Simulation summary

Q: What does rev-vdW-DF2 give for the reaction Mo(CH2CHCH2)Cp(CO)2* → Mo(cyclo[CCHCHCHCH])(CH2CHCH2)(CO)2* + H* on Mo(321) precovered with 10.8 H per nm² (1.67 nm² cell) (remark: this method missed its lab check on clean surfaces' barriers; the barrier may be too high, as the path starts above the reactants' lowest state; the barrier may be too low, as DFT didn't follow the whole path; the clean surface was searched harder than the layer)?
A: The transition-state energy relative to that on the clean surface, both referenced to the gas phase is 2.64 eV.